Computed values

| Compound | Case | Method | Remark | Result |
|---|---|---|---|---|
| H-terminated Si(110) except at the reaction site | reaction AsCl3(g) → AsCl2* + Cl* (dissociative adsorption) at two bonded surface atoms (bare Si and bare Si), lateral cell area of 1.25 nm² | r2SCAN+rVV10 | - | zero-point correction to the adsorption energy before reaction 0.01 eV; zero-point correction to the reaction energy (from the separated reactants to the product) 0.05 eV |
| fluorinated wurtzite ZnO(10-10), with 11.9 F per nm² | ligand transfer F* + Al(CH3)3 → CH3* + AlF(CH3)2, which hands CH3 to a top Zn atom (originally bonded to 4 F and 1 O), 1.34 nm² cell | r2SCAN+rVV10 | the surface is metastable, as it has a lower form | zero-point correction to the adsorption energy before reaction 0.07 eV; zero-point correction to the reaction energy (from the separated reactants to the separated products) 0.03 eV |
| OH-terminated α-Al2O3(0001) with a bridging-OH coverage of 15.3 per nm² | reaction O-H* + B2H6 → O-B2H5* + H2 (first ligand exchange), lateral cell area of 1.37 nm² | r2SCAN+rVV10 | - | zero-point correction to the adsorption energy before reaction 0.05 eV |
| bare (-111) surface of monoclinic HfO2 | etch step CCl4(g) → CCl3 (near the surface, with no covalent bond to it) + Cl (on 1 Hf), where the CCl3 is held as a cation (CCl4 breaking its C-Cl bond), A = 1.31 nm² per surface cell | r2SCAN+rVV10 | - | zero-point correction to the adsorption energy before reaction 0.03 eV; zero-point correction to the reaction energy (from the separated reactants to the product) 0.03 eV |
| amorphous Ta2O5 with 4.7 OH per nm² | etch step *Ta + *OH + HF(g) → *Ta-F + H2O(g) (HF turning OH into H2O), at a site with one Ta that starts bonded to O at 1.88, O at 1.93, O at 1.98, O at 2.01, O at 2.02 and O at 2.14 Å, 1.27 nm² cell | r2SCAN+rVV10 | one patch of a glass that a learned potential made; the surface is metastable, as it has a lower form | zero-point correction to the adsorption energy before reaction 0.07 eV; zero-point correction to the reaction energy (from the separated reactants to the separated products) 0.07 eV |
| amorphous Si3N4 with 4.3 NH2 and 4.3 NH per nm² | etch step (*N)2SiF2 + H2O(g) → (*N)SiF2(OH) + *NH (H2O breaking the Si-N back bond; once the site has reacted with 1 HF; the site also has a dative bond to *NH), at the Si that starts bonded to F at 1.64, F at 1.68, N at 1.86, N at 1.96 and N at 1.97 Å, whose 1.96 Å bond breaks, 1.16 nm² cell | r2SCAN+rVV10 | one patch of a glass that a learned potential made; one site of one small amorphous model; the surface is metastable, as it has a lower form | zero-point correction to the adsorption energy before reaction 0.08 eV |
| H-covered Si(001)-2×1, with one C atom just under the site | reaction Si3H8(g) + H* → SiH3* + Si2H6(g) (exchange with a surface group; the molecule's Si atom gives one of its own H atoms to the leaving group, and takes the surface's) at a surface Si atom, 2.36 nm² cell | r2SCAN+rVV10 | - | zero-point correction to the adsorption energy before reaction 0.03 eV; zero-point correction to the reaction energy (from the separated reactants to the separated products) 0.00 eV |
| fluorinated (111) facet of bixbyite-phase In2O3 with 3.4 bridge-bonded F per nm² | etch step HCl(g) → Cl (on 3 In) + H (on 1 O) (HCl splitting its H-Cl bond, starting over In and O), 1.78 nm² slab model | r2SCAN+rVV10 | - | zero-point correction to the adsorption energy before reaction 0.04 eV; zero-point correction to the reaction energy (from the separated reactants to the product) 0.15 eV |
| α-cristobalite SiO2(101) with 4.9 single silanols per nm² | reaction O-MoCl4* + MeOH → O-MoCl3(OMe)* + HCl (co-reactant's ligand exchange; following O-H* + MoCl5 → O-MoCl4* + HCl; the grafted Mo is bonded to one O of the surface), 1.63 nm² cell | r2SCAN+rVV10 | - | zero-point correction to the adsorption energy before reaction 0.09 eV; zero-point correction to the reaction energy (from the separated reactants to the separated products) -0.10 eV |
| bare Ge(100), with buckled dimers (p(2×2)) | reaction Hf(NEtMe)4 → Hf(NEtMe)3* + NEtMe* (dissociative adsorption), 1.28 nm² cell | r2SCAN+rVV10 | - | zero-point correction to the adsorption energy before reaction 0.03 eV; zero-point correction to the reaction energy (from the separated reactants to the product) 0.04 eV |
| bare Mo(110) | reaction EtSH → SEt* + H* (dissociative adsorption), 1.12 nm² cell | r2SCAN+rVV10 | - | zero-point correction to the adsorption energy before reaction 0.04 eV; zero-point correction to the reaction energy (from the separated reactants to the product) -0.02 eV |
| Si0.5Ge0.5(100)(2×1) with one H per dimer atom | etch step (*Ge)2(*SiH)GeH + H2O2(g) → (*Ge)(*SiH)GeH(OH) + *Ge(OH) (H2O2 breaking the Ge-Ge back bond), A = 1.22 nm² per surface cell | r2SCAN+rVV10 | one random arrangement of the alloy | zero-point correction to the adsorption energy before reaction 0.03 eV |